{"formula": "tetragonal TlYTe₄", "sg": "P4/nbm, #125", "case": "(001)-oriented surface", "xc": "r2SCAN", "specific surface energy [J/m²]": 0.16}
{"formula": "BaGe2O5", "sg": "Cmce", "case": "interstitial Ni", "xc": "r²SCAN, against HSE06's band edges", "deepest defect energy level (above the VBM or below the CBM, whichever is closer) [eV]": 1.89}
{"formula": "orthorhombic PdZnIn", "sg": "Pnma, #62", "xc": "r2SCAN", "formation energy per atom [eV atom⁻¹]": -0.43}
{"formula": "γ-TeO₂", "sg": "P2₁2₁2₁, #19", "xc": "G₀W₀@r²SCAN (with r²SCAN's spin-orbit coupling added)", "theoretical spin-orbit-corrected G0W0 minimum direct gap [eV]": 4.87, "theoretical direct QP gap minus fundamental QP gap (G_0W_0, SOC included) [eV]": 0.19}
{"formula": "Ba", "sg": "Fm-3m", "xc": "rev-vdW-DF2", "D_calc [g/cm^3]": 3.83, "electronic DOS g(EF) [per eV per atom]": 1.688, "measured": "Ba (Im-3m): density 3.594 g/cm³ (at STP)"}
{"formula": "tetragonal La₄ThBi₅", "sg": "I4/m, #87", "xc": "r²SCAN+rVV10", "D_calc [g/cm^3]": 8.53, "energy above the lowest-energy combination of other phases [meV atom⁻¹]": 0, "cohesive energy of the solid [eV atom⁻¹]": 4.81, "electronic DOS g(EF) [per eV per atom]": 0.28}
{"formula": "KBaAsO4", "sg": "Pnma", "case": "(001) surface", "xc": "r2SCAN", "specific surface energy [J/m²]": 0.57}
{"formula": "BiSc16Ge15O56", "sg": "R-3m", "xc": "HSE06", "theoretical band gap Eg [eV]": 0.99}
{"formula": "orthorhombic LiBaN", "sg": "Pnma, #62", "xc": "r2SCAN", "shear modulus [GPa]": 11, "Young's modulus E [GPa]": 31}
{"formula": "rhombohedral MnBe₂Si", "sg": "R3m, #160", "case": "(0001)-oriented surface", "xc": "PBEsol", "specific surface energy [J/m²]": 1.96}
{"formula": "orthorhombic Fe₃Pd₅", "sg": "Cmmm, #65", "xc": "r2SCAN", "theoretical band gap Eg [eV]": 0.00}
{"formula": "cubic ordered Cd₀.₂₅Zn₀.₇₅Te", "sg": "P4̄3m, #215", "case": "(110)-oriented surface", "xc": "r²SCAN+rVV10", "semilocal ionisation potential IP = E_vac − EV [eV]": 5.42, "electron affinity Eea calculated with a semilocal XC functional [eV]": 3.85}